fergusonite LuNbO4, (1 1 -1) facet, terminated by O over Lu / r2SCAN / calculated gap at face: 4.09 eV
ordered Mg0.75Hg0.25Se (P-43m, cubic), Li substituting for Mg (Li_Mg) / HSE06 / transition level above valence band (+1/-1): 0.70 eV / transition level below conduction band (+1/-1): 1.63 eV
K3NaTh2O6 (C2/c), O vacancy, site 8f at 0.15 0.27 0.65 / HSE06 (remark: further charges may be stable) / transition level above valence band (+2/+1): 2.45 eV / transition level below conduction band (+2/+1): 2.82 eV / transition level above valence band (+1/0): 4.01 eV / transition level below conduction band (+1/0): 1.25 eV
Ir2CuAl4 (R-3m), neutral Al vacancy, site 6c at 0 0 0.39, Al-rich / r2SCAN / unrelaxed formation energy: 2.20 eV / change of net moment: 0.0 μB
NaMn(CN)3 (R-3), (01-12) surface, ending in Na (out of NaC) over N, C (out of NaC) and N / r2SCAN / surface energy: 0.35 J/m²
ordered MgTe0.5Se0.5 (Cm, monoclinic), antisite Te on the Se sublattice (Te_Se), on the 2a site, fractional coordinates 0.93, 0, 0.29 / r2SCAN+rVV10 with HSE06 band edges / unpaired electrons (charge +1): 1 / unpaired electrons (charge 0): 0.00
3C-CSi, Na interstitial (Na_i), under the most favorable growth conditions for the defect / r2SCAN with HSE06 band edges / formation energy with Fermi level in mid gap: 6.31 eV
BCo6Ti2 (Fm-3m, cubic), (1 1 1) facet, terminated by TiCo3 over B / r2SCAN / work function: 5.22 eV
HfSe1.519S0.481 (P-3m1, trigonal), substitutionally disordered alloy / HSE06 / calculated band gap with spin-orbit coupling: 1.16 eV / least direct gap at the points calculated: 2.35 eV / calculated gap bowing: 0.12 eV / bowing with spin-orbit coupling: 0.19 eV
C (Fd-3m, cubic), Be–H defect pair (Be_C–H_i) / r2SCAN / transition level above valence band (0/-1): 0.45 eV
Au2O3 (Fdd2, orthorhombic), interstitial Au (Au_i), in equilibrium with the competing phases the host would decompose into / r2SCAN with HSE06 band edges / formation energy with Fermi level in mid gap: 2.98 eV
Ga0.933Ru0.067P (F-43m), random alloy / HSE06 / calculated band gap: 0.98 eV